When one impact of a neutral 25 eV Kr atom on rearranged form of amorphous SiO2 with F (incident along the normal, aimed at a point 0.1 Å from the highest Si atom, on a line that passes 0.89 Å from F 0.8 Å above the top and 0.10 Å from Si 0.4 Å below the top, slab at 0 K, at the moment of the greatest force on the projectile) is calculated with r2SCAN (remark: not checked against measurements; one trajectory, not a mean; a learned potential made the glass), the potential energy V (zero for the slab at rest with the projectile far away) is 11.06 eV. When wurtzite Al0.67Sc0.33N with Y on 16.7% of the cation sites ((0001) film at +2% biaxial strain, one quasi-random Al24Sc16Y8N48 cell, uniform polarization reversal through the layered hexagonal structure) is calculated with r²SCAN+rVV10, the saddle-point volume per cation site is 23.78 Å^3, the ratio of lattice constants c/a at the transition state is 1.312 and the calculated band gap (at the transition state) is 1.35 eV.